DFT-LDA gives Tl₂BiOF₅ (#107) (remark: doubtful: it includes the strain energy of another functional's geometry) a ΔHf of -1.74 eV/atom.
r2SCAN meta-GGA predicts that sphalerite ZnTe (+4.5% shear deformation between [110] and [001]) has an ε(0) of 10.6. Experiment gives unstrained ZnTe (F-43m) a static permittivity of 9.7.
DFT (PBEsol) gives W₂NiAl₃ (#166) (under uniaxial strain of -4.5% in the [0001] direction, other dimensions fixed) an electronic density of states near the Fermi level (within about 0.2 eV) of 0.384 states/eV per atom, an E(ε) − E(0) of 44.79 meV per atom and a uniaxial stress (tension positive) of -24.84 GPa.
MS-PBEl predicts that GaO (#71) has a calculated band gap Eg of 1.93 eV.